When NbCo2Cs3N4 in P-1 is calculated with r2SCAN meta-GGA, the net magnetic moment μ is 0.00 μ_B/atom.
We ran the study of a defect (r²SCAN+rVV10, along one configuration coordinate) on Te on I's site in AgAlI4 in P-42c and found that its room-temperature linewidth of the acceptor emission band is 0.38 eV and its Huang-Rhys factor of the defect is 18.2.
When Hf2Lu3N4 in P-3m1 is calculated with r2SCAN meta-GGA, the bulk modulus K is 190 GPa.
We ran r2SCAN meta-GGA on Tb4Gd3CaN8 in R-3m (remark: 4f moments left out) and found that its net magnetic moment μ is 1.25 μ_B/atom.
We ran r2SCAN meta-GGA on Zn3Mg4O7 in Cmmm and found that its E_f is -2.36 eV atom⁻¹.
We ran r2SCAN meta-GGA on SrRhAs in P213 and found that its ρ is 6.34 g cm⁻³, its signed distance to the hull of all other phases (positive above) is -48 meV atom⁻¹, its cohesive energy is 4.37 eV atom⁻¹ and its D(E_F) is 0.23 per eV per atom.
We ran r2SCAN meta-GGA on GaMo2B2 in Pmmn and found that its shear modulus is 164 GPa and its E-modulus is 405 GPa.
When Zr3As in P42/n is calculated with r2SCAN meta-GGA, the net magnetic moment μ is 0.00 μ_B/atom.
We ran GGA-PBEsol on the (112) surface of CaCu3Ga in I4mm and found that its E_surf is 1.02 J/m².
We ran r²SCAN+rVV10 on InLiOF2 in Pnma and found that its net magnetic moment μ is 0.00 μ_B/atom.
We ran r2SCAN meta-GGA on Li3Ti3Mo4Si4N16 in P2/m and found that its bulk modulus K is 119 GPa.
When Zr8YN9 in I4/mmm is calculated with r2SCAN meta-GGA, the net magnetic moment μ is 0.00 μ_B/atom.